First-principles data

- TaNb2SnC2 [P63/mmc]: r2SCAN E_form -0.55 eV atom⁻¹